Calculated properties

tetragonal molybdenum vanadium oxide Mo2VO6 (P42/mnm, #136), Mo(V)⁰ defect, supercell of 36 atoms / DFT-PBEsol / density of states within about 0.4 eV of the Fermi energy: 0.447 states/eV per atom / degree of spin polarisation around EF: 5.77 % / net μ_spin per cell: 0.593 Bohr magnetons / largest atomic spin magnetic moment: 0.830 Bohr magnetons
cubic chromium manganese cobalt silicide CrMnCoSi (110) (F-43m, #216), 4.0 Å slab / DFT (r2SCAN) / specific surface energy: 1.5 J m⁻²
cubic intermetallic TiAuZn2 (110) (Fm-3m, #225), 4.4 Å slab / DFT-PBEsol / density of states within about 0.2 eV of the Fermi energy: 0.952 states/eV per atom
tetragonal intermetallic IrPt4Ni5 (110) (P4/mmm, #123), 7.6 Å slab / PET-OMat-S (machine-learned potential) / specific surface energy: 2.2 J m⁻²
tetragonal intermetallic Sr2Cu (I4/mcm, #140) / DFT (r2SCAN) / density of states within about 0.2 eV of the Fermi energy: 0.785 states/eV per atom
hexagonal Cl3La / MS0 / ΔHf: -2.6 eV/atom [measured: formation enthalpy = -1071 kJ/mol, or -2.775 eV/atom (hexagonal)]
tetragonal thallium zinc tin selenide Tl2ZnSnSe4 (100) (I-42m, #121), 12.0 Å slab / hybrid DFT (HSE06) / EA: 4.8 eV
trigonal AsSb4Te7 (P-3m1, #164), Cl(Te) defect (site 4 of 4), x_Cl = 14.3% / sX-LDA / density of states within about 0.4 eV of the Fermi energy: 0.324 states/eV per atom
Co4NiPd3 (P-6m2) / EAM (force field) / V/N: 13 A^3/atom
monoclinic intermetallic Ca4Rh2Zn3 (001) (C2/m, #12), 13.1 Å slab / DFT (LDA) (remark: doubtful: it includes the strain energy of another functional's geometry) / specific surface energy: 0.8 J m⁻²
orthorhombic intermetallic Ba2AgCu (Pmc21, #26), Sr(Ba) defect (next to 4 Ag and 3 Cu), 1 out of 16 / DFT (r2SCAN) / a: 4.755 Å / length of lattice vector b: 6.572 Å / lattice constant c: 8.688 Å / average bond length at the dopant site (7 nearest neighbors): 3.430 Å / relative variation of the volume per atom: -0.690 %
TaSn2PtSe8 (Pm), neutral Se vacancy (site 2 of 8), 36-atom cell / rVV10 (remark: doubtful: the average over energy may be far from the value at the Fermi level itself, and can even change the other way) / density of states within about 0.4 eV of the Fermi energy: 0.336 states/eV per atom